Computed values

SevenNet-l3i5 (machine-learned potential) gives Gd₂Cu₂GeSn (P6̄m2) a formation enthalpy of -0.62 eV/atom. DFT-PBEsol predicts that CdHg2Zn2S5 (Imm2) has a formation enthalpy of -0.52 eV/atom. DFT-r2SCAN predicts that PbGe₉Si₂ (P3m1) has a formation enthalpy of 0.11 eV/atom. PET-OMat-S (machine-learned potential) predicts that VNb2Mn3 (P4/mmm) has a formation enthalpy of -0.16 eV/atom. TM predicts that GaAl2PSb2 (Imm2) has a formation enthalpy of -0.15 eV/atom. DFT-r2SCAN gives Ta3NbVN5 (P3m1) a formation enthalpy of -1.30 eV/atom. DFT-PBEsol predicts that Cr₅W (C2/m) has a formation enthalpy of 0.06 eV/atom. r2SCAN+SOC gives A15 Nb₃Te a formation enthalpy of -0.23 eV/atom. DFT-r2SCAN predicts that Ti₂CrFe (Fm3̄m) (remark: doubtful) has a formation enthalpy of -0.05 eV/atom. DFT-r2SCAN predicts that MoSiB₄ (P6/mmm) has a formation enthalpy of 0.21 eV/atom. DFT-PBEsol predicts that CrB (Cmcm) has a formation enthalpy of -0.58 eV/atom. Measurements on it find a formation enthalpy of -75.4 kJ/mol (orthorhombic). AM05 predicts that InBiSnS (R3m) (remark: doubtful: it includes the strain energy of another functional's geometry) has a formation enthalpy of -0.12 eV/atom. DFT-PBEsol gives CaMg₅P₄ (P3̄m1) a formation enthalpy of -0.81 eV/atom. WC predicts that Ga4SiGe3O14 (R-3m) (remark: doubtful: it includes the strain energy of another functional's geometry) has a formation enthalpy of -1.85 eV/atom. optB88-vdW gives Ga₆P₃As₂Sb (Pmm2) (remark: doubtful: it includes the strain energy of another functional's geometry) a formation enthalpy of -0.31 eV/atom. DFT-PBEsol gives Pt₅Cd (P4/mmm) a formation enthalpy of -0.09 eV/atom. DFT-r2SCAN gives BaSrBeAs₂ (Cmc2₁) a formation enthalpy of -1.08 eV/atom. DFT-r2SCAN predicts that In₃Te (R3̄m) has a formation enthalpy of -0.18 eV/atom. LAK predicts that Ta2NbSn3Se6 (P-62m) (remark: doubtful: it includes the strain energy of another functional's geometry) has a formation enthalpy of -0.59 eV/atom. DFT-r2SCAN predicts that Ti6InBi (P-6m2) has a formation enthalpy of -0.17 eV/atom. r2SCAN+rVV10 gives Pt₂Cu₅Ni (I4/mmm) a formation enthalpy of -0.11 eV/atom. DFT-PBEsol predicts that Bi2S2Te (I4/mmm) has a formation enthalpy of -0.17 eV/atom. DFT-r2SCAN gives FrLiCdTeSe (C2221) a formation enthalpy of -1.13 eV/atom. DFT (LDA) gives LaLuS2F2 (C2/m) (remark: doubtful: it includes the strain energy of another functional's geometry) a formation enthalpy of -3.15 eV/atom. DFT-r2SCAN predicts that FeCd₂Ag (P4/mmm) has a formation enthalpy of 0.16 eV/atom. DFT-HSE06 gives SrPd₂P₂ (P4/mmm) a formation enthalpy of -0.95 eV/atom. DFT (LDA) predicts that Zr₄S₂Se₅Te (P3m1) (remark: doubtful: it includes the strain energy of another functional's geometry) has a formation enthalpy of -1.37 eV/atom. DFT-r2SCAN gives Y₂ScInN₄ (P4mm) a formation enthalpy of -1.51 eV/atom. DFT-HSE06 predicts that V₃TiC₂Ge₂ (P3m1) has a formation enthalpy of -0.68 eV/atom. DFT (LDA) gives Be2CuGaTe4 (I-42m) a formation enthalpy of -0.28 eV/atom. DFT-PBEsol predicts that PdAuIn2 (P4/mmm) has a formation enthalpy of -0.31 eV/atom. DFT-PBEsol gives WMoSi₂ (Imm2) a formation enthalpy of -0.25 eV/atom.